## rhombohedral ordered Sn0.5Si0.5C in #160, under biaxial strain of +0.8% in the (0001) plane
PBE0@PBE results
calculated smallest direct gap: 3.721 eV

## orthorhombic TiSiO4 in #65
DFT (r2SCAN) results
calculated smallest direct gap: 1.602 eV

## tetragonal TaAlLuKO6 in #99
DFT (PBE) results
calculated smallest direct gap: 2.496 eV

## monoclinic TaGaAs2Br2 in #6
hybrid DFT (HSE06) results
calculated smallest direct gap: 1.171 eV

## Cu2Ga2S3Se in C2
MS2 results
calculated smallest direct gap: 0.816 eV
measured: CuGaS1.5Se0.5 (alloy, I-42d): optical gap = 2.14 eV (absorption)

## Na2H2SbCl in Pm, at 4 GPa
HSE06@PBE results
calculated smallest direct gap: 1.578 eV

## Sb2Te3, two-dimensional (2D) nanosheet
PBE0@PBE results
calculated smallest direct gap: 1.767 eV

## InAlO3 in R32
optB88-vdW results
calculated smallest direct gap: 2.514 eV